GGA-PBEsol predicts that TaMoN₂ (P3̄m1, #164) has a lattice constant a of 2.867 Å and a lattice constant c of 5.739 Å.
DFT-LDA gives a (001) slab of Co₃Ni₂Si₁₀ (C2/m, #12) (film thickness 8.0 Å) a surface energy of 2.2 J/m2.
GGA-PBE gives a free-standing 2D crystal of SnPtS₄ (P2/m, #10) (number of layers: 2) an ionization energy of 6.1 eV.
r²SCAN predicts that ordered Zr₀.₅Ti₀.₅C (R3̄m, #166) has a density of states within about 0.4 eV of the Fermi level of 0.144 states/eV per atom.
GGA-PBEsol predicts that MnVO₄ (Cmmm, #65) has a volume of 9 Å³/atom.
GGA-PBEsol gives a neutral Li monovacancy (V_Li) in NaLiY₂Se₄ (C2/m, #12) (32-atom simulation cell, with respect to the elemental phases) a formation energy of 3.1 eV.
GGA-PBE gives a (110) slab of ordered Ge₀.₅Si₀.₅O₂ (C222₁, #20) (film thickness 5.1 Å) a mean distance to the nearest neighbour of 1.669 Å, a distance between the film's outermost nuclei of 2.394 Å and a shortest distance between two atoms of 1.634 Å.
DFT-LDA predicts that a (101̄0) slab of hexagonal-diamond germanium (slab thickness 10.4 Å, H-passivated) (remark: doubtful: it includes the strain energy of another functional's geometry) has a surface energy relative to the bulk and H2 molecules of 0.284 J/m².
GGA-PBEsol predicts that a (112̄0) slab of LiNbO3-type lithium osmate (R3c, #161) (film thickness 10.1 Å) has a mean distance to the nearest neighbour of 1.878 Å, a distance between the film's outermost nuclei of 10.12 Å and a shortest distance between two atoms of 1.754 Å.
GGA-PBE gives a (100) slab of Hg₂ZnSeTe₂ (I4̄m2, #119) (film thickness 4.5 Å) a calculated smallest direct gap of 1.131 eV.
PET-MAD-S 1.6 (machine-learned potential) predicts that Ga₁₀Sb₇PAs₂ (Pm, #6) has a formation energy of -0.3 eV/atom.
GGA-PBE predicts that a neutral O vacancy (site 2 of 4) in TaNbO5 (Cm) (28-atom cell, from the pure elements) (remark: doubtful) has a formation energy of 5.9 eV.